DFT results

We ran r2SCAN meta-GGA on CuAlSTe in I2₁2₁2₁, no. 24 and found that its electron effective mass is 0.24 m_0. When KAgZn3S2O2 in Cm is calculated with GGA-PBEsol, the electron effective mass is 0.19 m_0. We ran rVV10 on Tl₄H₄TeSe₃ in P1, no. 1 (remark: doubtful) and found that its electron effective mass is 0.25 m_0. We ran r2SCAN meta-GGA on Ag₂PbSnS₂Se₂ in C2, no. 5 (remark: doubtful) and found that its electron effective mass is 0.54 m_0. When SrLuAgSe₃ in Cmcm, no. 63 is calculated with GGA-PBEsol, the electron effective mass is 0.63 m_0. We ran r2SCAN meta-GGA on Ga₄SiGeS₂ in I-4, no. 82 and found that its electron effective mass is 0.11 m_0. When Hg₂SeS in P1, no. 1 is calculated with DFT-LDA, the electron effective mass is 1.00 m_0. When Ba₂Ag₅YSe₅S in Cm, no. 8 is calculated with GGA-PBEsol, the electron effective mass is 0.48 m_0. We ran r2SCAN meta-GGA on Mg₂As₂S₄BrCl in Cm, no. 8 (remark: doubtful) and found that its electron effective mass is 0.42 m_0. We ran GGA-PBEsol on Ga₂Al₃As₅ in R3m, no. 160 and found that its electron effective mass is 0.07 m_0. When TiSi4C5 in I-4m2 is calculated with mBEEF (remark: doubtful), the electron effective mass is 1.92 m_0. When Ca₃VO₄ in P2/c, no. 13 is calculated with GGA-PBEsol (remark: doubtful), the electron effective mass is 0.99 m_0.